r2SCAN predicts that La12OCl34 (P-1, no. 2) has a volume per atom of 27.4 A^3/atom.
rev-vdW-DF2 gives CsFrS (Pnma, no. 62) a ρ of 5.27 g cm⁻³ and a formation energy with respect to competing phases of 10 meV/atom.
r2SCAN+rVV10 gives the ReW2CsTe3(10-1) surface (P2_1/m, no. 11) an electron work function of 2.48 eV.
HSE06+D3 gives Al2Be2CsSbTe4 (C222, no. 21) a volume per atom of 31.6 A^3/atom.
r2SCAN+U+rVV10 predicts that CuSi2O5H (P-1, no. 2) has a ρ of 3.03 g cm⁻³.
QSGW predicts that ordered CaTe0.5S0.5 (R-3m, no. 166) has a calculated electronic band gap of 3.49 eV.
r2SCAN predicts that the InPt(11-1) surface (C2/m, no. 12) has a γ_surf of 1.07 J m-2.
r2SCAN gives Be3PdRh3 (I4mm, no. 107) a volume per atom of 11.2 A^3/atom.
r2SCAN predicts that La4O5Te (P-3m1, no. 164) has a calculated electronic band gap of 1.49 eV.
r2SCAN predicts that the Ba24RhB8O24P7(10-12) surface (P-3m1, no. 164) has a γ_surf of 0.79 J m-2.
r2SCAN gives AlSc2N (C2/c, no. 15) a net magnetic moment μ of 0.00 μB per atom.
r2SCAN predicts that Ga3Lu (P6_3/mmc, no. 194) has a bulk modulus B of 81 GPa.
r2SCAN gives Ga4O5 (C2/m, no. 12) a ΔE_f of -1.80 eV/atom.
PBEsol predicts that GaIrGe (R-3m, no. 166) has a ΔE_f of -0.29 eV/atom.
HSE06 predicts that 2H delafossite silver aluminum oxide has a net magnetic moment μ of 0.00 μB per atom.
r2SCAN gives the point defect He_i in Rh6GeAs3 (P-6m2, no. 187) (remark: in a cell of 20 atoms) a He–host binding energy for a single guest atom of -0.39 eV and a relaxation volume of one He interstitial of 1.4 Å^3.